Crystal & Space group & System & Theory & Remark & Mean transverse strain ε_trans [%] \\
\hline
aluminum orthoarsenate & P3121 & under uniaxial strain of +0.8% in the [0001] direction & PBE & - & -0.206 \\
WIrO6 & P4/mmm & under uniaxial strain of +1.2% in the [001] direction & r2SCAN & - & -0.096 \\
Na4LiBr5 & I4/mmm & under uniaxial strain of -0.5% in the [001] direction & PBE & - & 0.114 \\
GaAlP2 & P3m1 & under uniaxial strain of -1.5% in the [11-20] direction & PBE & - & 0.335 \\
Nb2MnCoSb2 & R3m & +1.5% uniaxial strain along [11-20] & PBE & - & -0.439 \\
WMoS4 & P-6m2 & +3% uniaxial strain along [11-20] & rev-vdW-DF2 & - & -0.605 \\
Pd5B & I4/mmm & -2.4% uniaxial strain along [110] & PBE & - & 0.851 \\
Ba2ZrTiO6 & P4/mmm & -0.75% uniaxial strain along [110] & PBEsol & - & 0.185 \\
manganese monoselenide & P63/mmc & under uniaxial strain of +1% in the [0001] direction & PBEsol & - & -0.296 \\
hexagonal barium titanium oxide & - & under uniaxial strain of -1% in the [1-100] direction & PBE & - & 0.239 \\
Y2Sc3N5 & R-3m & under uniaxial strain of -2% in the [0001] direction & PBEsol & - & 0.428 \\
Mg3ZnO4 & R-3m & under uniaxial strain of +0.5% in the [0001] direction & PBE & doubtful & -0.094 \\